{"formula": "interface between titanium nitride (001) and dimolybdenum carbide (101)", "xc": "r²SCAN+rVV10", "W_sep [J m-2]": 3.03, "W_adh (upper limit 2 × metal surface energy) [J m-2]": 3.03, "wetting angle [deg]": 45.7, "interlayer distance at the interface [Å]": 1.93}
{"formula": "bismuth (01-12) (R-3m) deposited on magnesium telluride (10-10) (P6_3mc)", "xc": "r²SCAN+rVV10", "remark": "this method failed a lab check: work of separation", "W_sep [J m-2]": 0.346}
{"formula": "tungsten disulfide (0001) (P6_3/mmc) deposited on Te4O9 (0001) (R-3)", "xc": "r²SCAN+rVV10", "W_sep [J m-2]": 0.308, "shortest interatomic distance across the interface [Å]": 3.30, "interfacial dipole energy [eV]": 0.0666}
{"formula": "P63/m Si3N4(10-10) on P42/mnm ZnF2(100)", "xc": "r²SCAN+rVV10", "W_sep [J m-2]": 1.51, "shortest interatomic distance across the interface [Å]": 1.61, "interfacial dipole energy [eV]": -1.63}
{"formula": "bismuth oxysulfide (021) (Pnnm) deposited on magnesium telluride (10-10) (P6_3mc)", "xc": "r²SCAN+rVV10", "W_sep [J m-2]": 0.613, "shortest interatomic distance across the interface [Å]": 1.94, "interfacial dipole energy [eV]": -1.02}
{"formula": "Fm-3m NaCl(100) on Immm RbO(011)", "xc": "r²SCAN+rVV10", "W_sep [J m-2]": 0.206, "shortest interatomic distance across the interface [Å]": 2.30, "interfacial dipole energy [eV]": 0.982}
{"formula": "arsenic telluride (001) (C2/m) deposited on Cu3AsS4 (010) (Pmn2_1)", "xc": "r²SCAN+rVV10", "W_sep [J m-2]": 0.318, "shortest interatomic distance across the interface [Å]": 2.46, "interfacial dipole energy [eV]": -0.182}
{"formula": "ruthenium dioxide (110) (P4_2/mnm) deposited on PdGa (100) (P2_13)", "xc": "r²SCAN+rVV10", "W_sep [J m-2]": 1.56, "shortest interatomic distance across the interface [Å]": 1.89, "contact potential difference [eV]": 0.927}
{"formula": "P-3m1 NiTe2(0001) on P63/mcm Hf5Si3(0001)", "xc": "r²SCAN+rVV10", "W_sep [J m-2]": 2.48, "shortest interatomic distance across the interface [Å]": 2.82, "contact potential difference [eV]": 1.58}
{"formula": "titanium diantimonide (112) (I4/mcm) deposited on boron phosphide (111)A (F-43m), lattice match 3", "xc": "r²SCAN+rVV10", "remark": "this method failed a lab check: work of separation", "W_sep [J m-2]": 1.67}
{"formula": "potassium chloride (100) (Fm-3m) deposited on thallium chloride (100) (Pm-3m), lattice match 2", "xc": "r²SCAN+rVV10", "W_sep [J m-2]": 0.144, "shortest interatomic distance across the interface [Å]": 3.30, "interfacial dipole energy [eV]": -0.209}
{"formula": "platinum (111) (Fm-3m) deposited on copper dialuminide (211) (I4/mcm), lattice match 3", "xc": "r²SCAN+rVV10", "W_sep [J m-2]": 4.59, "shortest interatomic distance across the interface [Å]": 2.40, "contact potential difference [eV]": 1.62}
{"formula": "lithium chloride (100) (Fm-3m) deposited on platinum(II) sulfide (101) (P4_2/mmc)", "xc": "r²SCAN+rVV10", "W_sep [J m-2]": 0.555, "shortest interatomic distance across the interface [Å]": 2.43, "interfacial dipole energy [eV]": -0.974}
{"formula": "nickel ditelluride (0001) (P-3m1) deposited on boron nitride (0001) (P6_3/mmc)", "xc": "r²SCAN+rVV10", "remark": "this method failed a lab check: work of separation", "W_sep [J m-2]": 0.324}
{"formula": "cadmium bromide (0001) (P6_3mc) [4H polytype] deposited on barium stannate (100) (Pm-3m)", "xc": "r²SCAN+rVV10", "W_sep [J m-2]": 0.292, "shortest interatomic distance across the interface [Å]": 3.13, "interfacial dipole energy [eV]": -0.392}
{"formula": "dimolybdenum boride (001) (I4/mcm) deposited on silicon (110) (Fd-3m), lattice match 2", "xc": "r²SCAN+rVV10", "remark": "this method failed a lab check: work of separation", "W_sep [J m-2]": 4.52}
{"formula": "calcium fluoride (111) (Fm-3m) deposited on strontium yttrium oxide (001) (Pnma)", "xc": "r²SCAN+rVV10", "W_sep [J m-2]": 1.05, "shortest interatomic distance across the interface [Å]": 2.22, "interfacial dipole energy [eV]": -0.215}
{"formula": "Cu3Au (100) (Pm-3m) deposited on yttrium sesquicarbide (100) (I-43d)", "xc": "r²SCAN+rVV10", "W_sep [J m-2]": 2.47, "shortest interatomic distance across the interface [Å]": 1.97, "contact potential difference [eV]": 1.65}
{"formula": "Ba2ZrO4 (110) (I4/mmm) deposited on CdZnTe2 (100) (P-4m2) [zincblende (110)]", "xc": "r²SCAN+rVV10", "W_sep [J m-2]": 0.664, "shortest interatomic distance across the interface [Å]": 1.91, "interfacial dipole energy [eV]": -0.838}
{"formula": "AlGaN2 (100) (Pmc2_1) [wurtzite (11-20)] deposited on potassium trisulfide (010) (Cmc2_1)", "xc": "r²SCAN+rVV10", "W_sep [J m-2]": 0.912, "shortest interatomic distance across the interface [Å]": 1.71, "interfacial dipole energy [eV]": -0.0358}
{"formula": "Fm-3m LaBi(100) on P4/nmm CaHCl(001)", "xc": "r²SCAN+rVV10", "remark": "this method failed a lab check: work of separation", "W_sep [J m-2]": 0.263}
{"formula": "lithium bromide (110) (Fm-3m) deposited on gadolinium oxide (110) (Ia-3)", "xc": "r²SCAN+rVV10", "W_sep [J m-2]": 1.19, "shortest interatomic distance across the interface [Å]": 1.84, "interfacial dipole energy [eV]": 2.87}
{"formula": "P63/mmc Sr(10-11) on Fm-3m NaCl(100)", "xc": "r²SCAN+rVV10", "remark": "this method failed a lab check: work of separation", "W_sep [J m-2]": 0.255}
{"formula": "Fm-3m ErAs(100) on P4/mmm TaRu(101)", "xc": "r²SCAN+rVV10", "W_sep [J m-2]": 2.39, "shortest interatomic distance across the interface [Å]": 2.57, "contact potential difference [eV]": -0.599}
{"formula": "aluminum arsenide (110) (F-43m) deposited on rubidium selenide (110) (Fm-3m), lattice match 3", "xc": "r²SCAN+rVV10", "W_sep [J m-2]": 0.572, "shortest interatomic distance across the interface [Å]": 2.37, "interfacial dipole energy [eV]": 2.51}
{"formula": "gallium antimonide (110) (F-43m) deposited on lithium selenide (110) (Fm-3m)", "xc": "r²SCAN+rVV10", "W_sep [J m-2]": 0.847, "shortest interatomic distance across the interface [Å]": 2.60, "interfacial dipole energy [eV]": 1.12}
{"formula": "P42/nmc ZrO2(101) on P-3m1 CaMg2As2(0001)", "xc": "r²SCAN+rVV10", "W_sep [J m-2]": 1.18, "shortest interatomic distance across the interface [Å]": 1.96, "interfacial dipole energy [eV]": 0.401}
{"formula": "palladium (100) (Fm-3m) deposited on magnesium oxide (100) (Fm-3m)", "xc": "r²SCAN+rVV10", "remark": "this method failed a lab check: work of separation", "W_sep [J m-2]": 1.09}
{"formula": "cadmium selenide (10-10) (P6_3mc) deposited on mercuric iodide (001) (P4_2/nmc)", "xc": "r²SCAN+rVV10", "W_sep [J m-2]": 0.217, "shortest interatomic distance across the interface [Å]": 3.68, "interfacial dipole energy [eV]": 0.122}
{"formula": "Fm-3m NaCl(100) on R-3m Bi2Te3(0001)", "xc": "r²SCAN+rVV10", "W_sep [J m-2]": 0.218, "shortest interatomic distance across the interface [Å]": 3.40, "interfacial dipole energy [eV]": 0.0220}
{"formula": "P6222 NbSi2(10-10) on F-43m BeS(110)", "xc": "r²SCAN+rVV10", "remark": "this method failed a lab check: work of separation", "W_sep [J m-2]": 1.18}
{"formula": "calcium sulfide (100) (Fm-3m) deposited on K2MgH4 (001) (I4/mmm)", "xc": "r²SCAN+rVV10", "W_sep [J m-2]": 0.630, "shortest interatomic distance across the interface [Å]": 2.76, "interfacial dipole energy [eV]": 1.52}